First-principles data

## Ti4RuAg in P4/mmm, (110) surface, 4.2 Å film
HSEsol results
remark: doubtful: it includes the strain energy of another functional's geometry
surface energy γ: 2.26 J m⁻²

## monoclinic Ag5Cu intermetallic in Cm, (010) surface, film thickness 4.2 Å
PET-MAD-S 1.6 (machine-learned potential) results
surface energy γ: 1.15 J m⁻²

## tetragonal Au2GaSb (gold gallium antimonide) in I-42d, (110) surface, film thickness 6.4 Å
r2SCAN meta-GGA results
remark: doubtful: it includes the strain energy of another functional's geometry
surface energy γ: 0.40 J m⁻²

## cubic Sr2Ir intermetallic in Fm-3m, (110) surface, film thickness 12.6 Å
r2SCAN meta-GGA results
surface energy γ: 0.70 J m⁻²

## Sr2Cu2ZnO2Se2 in I4/mmm, (100) surface, 4.0 Å film
HSE06 hybrid DFT results
surface energy γ: 0.74 J m⁻²

## cubic ordered Mg0.5Zn0.5Ag(110) surface in Fm-3m, film thickness 4.5 Å
BLYP results
remark: doubtful: it includes the strain energy of another functional's geometry
surface energy γ: 0.36 J m⁻²

## trigonal Mn2Ga2Ge (manganese gallium germanide) in P-3m1, (10-10) surface, film thickness 10.6 Å
DFT (PBEsol) results
surface energy γ: 1.74 J m⁻²

## FeTi2Si2 in C2/m, (010) surface, 7.5 Å film
r2SCAN meta-GGA results
remark: doubtful: the cells may be in different spin or electronic states, so their differences needn't come from the stated change
surface energy γ: 2.39 J m⁻²